Computed values

DFT (LDA) gives AuZn5 (P-62m) (at 5 GPa) an average DOS within approximately ±0.2 eV of the Fermi level of 0.157 states/eV per atom.